Simulation summary

MgAu₆Zn₅ in C2/m, neutral nitrogen interstitial, 24-atom simulation cell by vdW-DF-cx => density of states N(E) averaged over approximately EF ± 0.4 eV 0.253 states/eV per atom
tetragonal SrTiO₃, arsenic substituting for titanium, on 1 of 8 sublattice sites by DFT-PBEsol (remark: doubtful) => net spin magnetisation per cell 0.259 Bohr magnetons, highest spin magnetic moment among all atomic sites 0.047 Bohr magnetons
AuAg₃In₂ in P3m1, magnesium substituting for silver (site 4 of 6), on 1 of 24 sublattice sites by DFT-r2SCAN => density of states N(E) averaged over approximately EF ± 0.4 eV 0.318 states/eV per atom
Y₄Ru₃Ni in I4/mmm, (100) surface plane, 11.9 Å thick by DFT-r2SCAN => WF 3.59 eV
InAl4BAs6 in P3m1, Zn substituting for In, 1 in 4 by r²SCAN+rVV10 (remark: doubtful: the moment doesn't fit the electron count, so bands are partly filled on this k-mesh) => computed E_LUMO − E_HOMO 0.000 eV
LiIrPb₂O₆ in R3, gallium substituting for lead (site 2 of 2), on 1 of 8 sublattice sites by vdW-DF3-opt1 (remark: doubtful: it includes the strain energy of another functional's geometry) => substitution energy E_sub -0.67 eV
Ba₂SiTe₄ in P2₁/m, strontium substituting for barium (site 2 of 2), on 1 of 8 sublattice sites by DFT-PBEsol => substitution energy E_sub 0.45 eV
Cs₂KMoBr₄Cl₂ in I4/mmm by DFT-r2SCAN (remark: doubtful) => effective mass of electrons 1.79 m0
Hg₂Zn₂STe₃ in Cm, (010) surface plane, 4.3 Å thick by r²SCAN+D4 => electron affinity χ 3.41 eV
Sn₃Ge₂Si₇ in P3m1, aluminum substituting for silicon (site 7 of 7), on 1 of 21 sublattice sites by SG4 => substitution energy E_sub 0.64 eV
Fe₃GaAl₂ in P4/mmm by PET-OMat-S (machine-learned potential) => average volume per atom 12.0 Å^3/atom
Hf₃ZrCo₂ in Pmc2₁, (110) surface plane, 7.6 Å thick by DFT-r2SCAN => WF 3.43 eV